1. CdGeO2 in P4/nmm, #129, cell parameters taken from CdSnO2: r2SCAN+rVV10 mean distance to the nearest neighbour 2.196 Å, mean distance from the Ge site to its 4 nearest neighbours 2.195 Å
2. Cd5PbS3Se3 in Cm, #8, strained +0.75% in shear between [100] and [010]: GGA-PBEsol mean distance to the nearest neighbour 2.571 Å, shortest distance from Pb to its first shell of neighbours 2.736 Å, longest distance from Pb to its first shell of neighbours 2.921 Å
3. AlInAsSb in Pmm2, #25, +2.4% biaxial strain parallel to (001), zero out-of-plane strain: GGA-PBE mean distance to the nearest neighbour 2.657 Å, shortest distance from As to its first shell of neighbours 2.592 Å, longest distance from As to its first shell of neighbours 2.730 Å
4. Sn2PtSSe5, sheet, +1.5% biaxial strain in its plane: GGA-PBEsol mean distance to the nearest neighbour 2.566 Å, height between the outermost atoms 3.185 Å, shortest distance from Pt to its first shell of neighbours 2.430 Å, longest distance from Pt to its first shell of neighbours 2.514 Å
5. HfZrSe4, sheet: GGA-PBEsol mean distance to the nearest neighbour 2.658 Å, height between the outermost atoms 3.155 Å, lattice constant a 3.724 Å, lattice constant b 6.449 Å, mean distance from the Se site to its 3 nearest neighbours 2.665 Å
6. Nb2Mo2SSe7 in P3m1, +1% biaxial strain in the (0001) plane, other dimensions held: PBE+D3(BJ) mean distance to the nearest neighbour 2.546 Å, shortest distance from Mo to its first shell of neighbours 2.545 Å, longest distance from Mo to its first shell of neighbours 2.547 Å
7. 4H-carborundum in P63mc, #186, +4.5% biaxial strain parallel to (0001), zero out-of-plane strain: GGA-PBE mean distance to the nearest neighbour 1.918 Å, shortest distance from Si to its first shell of neighbours 1.914 Å, longest distance from Si to its first shell of neighbours 1.967 Å
8. SnHfS2Se2 in Cm, #8, +2.4% biaxial strain parallel to (001), zero out-of-plane strain: GGA-PBEsol mean distance to the nearest neighbour 2.591 Å, shortest distance from S to its first shell of neighbours 2.484 Å, longest distance from S to its first shell of neighbours 2.745 Å
9. Ta2RuFePb4O12 in I4/mmm, #139, -3% [100] uniaxial strain, lateral dimensions fixed: GGA-PBEsol mean distance to the nearest neighbour 2.093 Å, shortest distance from Pb to its first shell of neighbours 2.628 Å, longest distance from Pb to its first shell of neighbours 2.990 Å
10. FeAlP2S6, isolated sheet, uniaxially strained by -1.2% along a shortest lattice vector: GGA-PBEsol mean distance to the nearest neighbour 2.136 Å, height between the outermost atoms 3.030 Å, shortest distance from Fe to its first shell of neighbours 2.443 Å, longest distance from Fe to its first shell of neighbours 2.459 Å, transverse strain in the plane 0.375 %
11. Hf3Se5Te, isolated sheet, uniaxially strained by -0.8% along a shortest lattice vector: GGA-PBE mean distance to the nearest neighbour 2.701 Å, height between the outermost atoms 3.421 Å, shortest distance from Se to its first shell of neighbours 2.672 Å, longest distance from Se to its first shell of neighbours 2.685 Å, transverse strain in the plane 0.161 %
12. tantalum(IV) telluride, isolated sheet: GGA-PBEsol mean distance to the nearest neighbour 2.781 Å, height between the outermost atoms 3.653 Å, lattice constant a 3.631 Å, mean distance from the Te site to its 3 nearest neighbours 2.781 Å
13. HfSnTe3S in Pm, +1.5% shear strain between [010] and [100]: r2SCAN+D3(BJ) mean distance to the nearest neighbour 2.718 Å, shortest distance from Sn to its first shell of neighbours 2.812 Å, longest distance from Sn to its first shell of neighbours 3.321 Å
14. t-tellurium, +3.6% biaxial strain parallel to (0001), zero out-of-plane strain: PBE+D3(BJ) mean distance to the nearest neighbour 2.900 Å, shortest distance from Te to its first shell of neighbours 2.900 Å, longest distance from Te to its first shell of neighbours 2.900 Å
15. calcium boride in Pm-3m, #221, cell parameters taken from LaB6: GGA-PBE mean distance to the nearest neighbour 1.873 Å, mean distance from the Ca site to its 24 nearest neighbours 3.054 Å
16. WMoN2 in P-3m1, +3% biaxial strain in the (11-20) plane, other dimensions held: r²SCAN mean distance to the nearest neighbour 2.207 Å, shortest distance from N to its first shell of neighbours 2.193 Å, longest distance from N to its first shell of neighbours 2.272 Å
17. CuCo4AlSe8 in F-43m, -1.5% uniaxial strain along [111], other dimensions held: GGA-PBE mean distance to the nearest neighbour 2.383 Å, shortest distance from Co to its first shell of neighbours 2.355 Å, longest distance from Co to its first shell of neighbours 2.429 Å
18. SiGe5N8 in Pm, #6, strained +0.75% in shear between [010] and [001]: GGA-PBEsol mean distance to the nearest neighbour 1.806 Å, shortest distance from N to its first shell of neighbours 1.739 Å, longest distance from N to its first shell of neighbours 1.872 Å
19. rutile (titanium(IV) oxide), +1.5% biaxial strain parallel to (001), zero out-of-plane strain: GGA-PBEsol mean distance to the nearest neighbour 1.954 Å, shortest distance from O to its first shell of neighbours 1.954 Å, longest distance from O to its first shell of neighbours 2.017 Å
20. Ti2ZrPb3O9 in P4mm, #99, +2% biaxial strain parallel to (001), zero out-of-plane strain: GGA-PBEsol mean distance to the nearest neighbour 2.056 Å, shortest distance from Ti to its first shell of neighbours 1.763 Å, longest distance from Ti to its first shell of neighbours 2.033 Å
21. ScSbSeTe2, isolated sheet, uniaxially strained by -1% along a shortest lattice vector: GGA-PBE mean distance to the nearest neighbour 2.902 Å, height between the outermost atoms 6.920 Å, shortest distance from Sb to its first shell of neighbours 2.959 Å, longest distance from Sb to its first shell of neighbours 3.068 Å, transverse strain in the plane 0.241 %
22. IrAgCu in P3m1, on the lattice of CoAgCu: GGA-PBEsol mean distance to the nearest neighbour 2.557 Å, mean distance from the Ir site to its 12 nearest neighbours 2.651 Å
23. Cd2Zr in Fd-3m, #227, cell parameters taken from ZrZn2: GGA-PBEsol mean distance to the nearest neighbour 2.724 Å, mean distance from the Cd site to its 6 nearest neighbours 2.576 Å
24. CsBiO3 in Pm-3m, -2.4% uniaxial strain along [001], other dimensions held: GGA-PBEsol mean distance to the nearest neighbour 2.322 Å, shortest distance from Bi to its first shell of neighbours 2.119 Å, longest distance from Bi to its first shell of neighbours 2.171 Å
25. rhombohedral tetraaluminium tricarbide, +2% [0001] uniaxial strain, lateral dimensions fixed: GGA-PBE mean distance to the nearest neighbour 1.994 Å, shortest distance from C to its first shell of neighbours 1.957 Å, longest distance from C to its first shell of neighbours 2.237 Å
26. In2AlN3 in Cmc21, -3% uniaxial strain along [010], other dimensions held: GGA-PBEsol mean distance to the nearest neighbour 1.962 Å, shortest distance from In to its first shell of neighbours 2.127 Å, longest distance from In to its first shell of neighbours 2.146 Å
27. Fe2OTe, isolated sheet: GGA-PBEsol (remark: doubtful: the cells may differ in a second way, such as a distortion that only some of them made, so their differences needn't come from the stated change) mean distance to the nearest neighbour 2.092 Å, height between the outermost atoms 4.357 Å, lattice constant a 3.836 Å, lattice constant b 5.946 Å, mean distance from the O site to its 4 nearest neighbours 1.944 Å
28. AlBiScLaO6 in R3, #146, strained +1.8% in shear between [11-20] and [1-100]: GGA-PBE mean distance to the nearest neighbour 2.047 Å, shortest distance from La to its first shell of neighbours 2.321 Å, longest distance from La to its first shell of neighbours 2.340 Å
29. Zn3CdS3Se in R3m, #160, -1.5% [0001] uniaxial strain, lateral dimensions fixed: GGA-PBEsol mean distance to the nearest neighbour 2.361 Å, shortest distance from S to its first shell of neighbours 2.329 Å, longest distance from S to its first shell of neighbours 2.492 Å
30. NbTaLiNaO6 in R3, #146, +2% biaxial strain parallel to (10-10), zero out-of-plane strain: GGA-PBE mean distance to the nearest neighbour 1.977 Å, shortest distance from Ta to its first shell of neighbours 1.900 Å, longest distance from Ta to its first shell of neighbours 2.173 Å
31. HgMg3S4 in P3m1, #156, cell parameters taken from Cd3HgS4: r²SCAN mean distance to the nearest neighbour 2.541 Å, mean distance from the Mg site to its 4 nearest neighbours 2.534 Å
32. cobalt monogermanide in Pm-3m, #221, cell parameters taken from RuGe: GGA-PBE mean distance to the nearest neighbour 2.630 Å, mean distance from the Co site to its 8 nearest neighbours 2.630 Å